Simulation summary

Within PBE, the (100) surface of theta-Al2O3 (C2/m) (11.6 Å film) is found to have an IP of 6.9 eV.
orthorhombic CaH2(010) surface (film thickness 3.6 Å) was studied in r²SCAN, where its IP equals 5.7 eV.
Within PBE+D3(BJ), a freestanding sheet of WSSe (R3m) (4 monolayers) (remark: doubtful) is found to have an IP of 5.6 eV.
Within WC, Ga5As4Sb(11-20) surface (R3m) (film thickness 4.1 Å) is found to have an IP of 5.1 eV.
NaBiF4(11-20) surface (R-3m) (film thickness 8.2 Å) was studied in PBE0@PBE, where its IP equals 8.2 eV.
Within PBE+D3(BJ), a freestanding sheet of Pt3Se5S (R3) (2 monolayers) (remark: doubtful) is found to have an IP of 5.1 eV.
Within HSE06@PBE, the (110) surface of rock-salt SrSe (Fm-3m) (11.0 Å film) is found to have an IP of 4.6 eV.
Within HSE06@PBE, MgHgS2(11-20) surface (R3m) (film thickness 6.1 Å) is found to have an IP of 6.5 eV.
Al2CS(11-20) surface (R3m) (film thickness 6.9 Å) was studied in PBE, where its IP equals 4.8 eV.
CuPt-ordered In2PAs(11-20) surface (film thickness 4.2 Å) was studied in SCAN, where its IP equals 5.4 eV.
A freestanding sheet of WMo3S8 (Cm) (2 monolayers) was studied in PBE+D3(BJ) (remark: doubtful), where its IP equals 5.3 eV.
A freestanding sheet of Mo4SSe7 (Cm) (2 monolayers) was studied in rev-vdW-DF2 (remark: doubtful), where its IP equals 5.2 eV.
orthorhombic MgSiN2(100) surface (Pna21) (film thickness 5.3 Å) was studied in PBE+D3, where its IP equals 4.7 eV.
A freestanding sheet of Pt2Se3Te was studied in PBE (remark: doubtful), where its IP equals 5.5 eV.
Within PBEsol, Hf2N2O(100) surface (C2/m) (film thickness 17.8 Å) is found to have an IP of 4.9 eV.
Measurements on SnS2 (P-3m1) find an ionisation energy of 6.44 eV (single crystal, 300 K, slight surface contamination, possible band bending, XPS). A freestanding sheet of 4H-SnS2 (3 monolayers) was studied in PBE+D3(BJ), where its IP equals 6.7 eV.